Simulation summary

According to rev-vdW-DF2, CH₃C(C)CH_ads on ruthenium (0001) has a smallest bond length between C of the adsorbate and Ru of the surface of 1.99 Å, a longest intra-adsorbate C-C bond length of 1.50 Å and a d_max(C-H) within the adsorbate of 1.11 Å.